Calculated properties

## a-InGaZnO (In:Ga:Zn = 4:2:3), O atom (bonded to 3 In and 1 Zn at 2.03 to 2.31 Å), pristine, quenched model 2
r²SCAN with semicore states results
remark: such values missed their lab check; a learned potential made the glass
nuclear quadrupole coupling constant C_Q of ¹⁷O: -2.39 MHz

## Mo (space group Im-3m), (312) surface, unreconstructed, vicinal to (211)
LDA on rescaled PBEsol geometries results
remark: not checked against measurements
work function: 4.50 eV
measured: Mo (Im-3m): work function = 4.55 eV (zero-temperature intercept of linear fit in T)